Simulation summary

With rev-vdW-DF2//r²SCAN+rVV10, we obtain for H2S adsorbed on dehydrated a-SiO2 with strained, exposed Si sites and a free OH density of 1.4 nm⁻² (coverage 0.69 per nm², intact) (remark: the same calculation in r2SCAN+rVV10 missed its lab check; one small patch, and a learned potential made the glass; the surface is metastable, as it has a lower form) an adsorption energy (negative if bound) of -0.47 eV.

Calculations on SiMe3(NMe2) adsorbed on bare Si(100), with buckled dimers (p(2×2)) (coverage 0.85 per nm², intact) with RPA@PBEsol//r²SCAN+rVV10 (remark: not checked against measurements) yield an adsorption energy (negative if bound) of -1.49 eV.